Computed values

crystal & case & functional & remark & base-10 logarithm of the forward reaction rate constant in s⁻¹ at 200 °C & base-10 logarithm of the forward reaction rate constant in s⁻¹ at 300 °C & base-10 logarithm of the forward reaction rate constant in s⁻¹ at 400 °C & base-10 logarithm of the per-site reverse rate constant in s⁻¹ at 300 °C and unit coverages \\
\hline
reaction Ru(tmm)(CO)2* → Ru(tmm)(CO)* + CO* on Ru(10-11) & tmm: trimethylenemethane & harmonic transition-state theory on RPBE//rev-vdW-DF2 & - & 13.0 & 13.1 & 13.1 & 7.8 \\
reaction Mo(CH2CHCH2)Cp(CO)* → Mo(CH2CHCH2)(Cp)* + CO* on Mo(321) & - & harmonic transition-state theory on r2SCAN+rVV10//rev-vdW-DF2 & the same calculation in rev-vdW-DF2 missed its lab check on barriers; the barrier may be too low, as DFT didn't follow the whole path & 4.2 & 5.8 & 6.9 & 5.5 \\